Formula & Space group & Theory & Calculated minimum vertical band gap [eV] \\
\hline
Cd3 N4 W1 & I-42m, No. 121 & HSE & 2.863 \\
Ba1 F6 Sr1 Zn1 & Imm2, No. 44 & LDA & 5.149 \\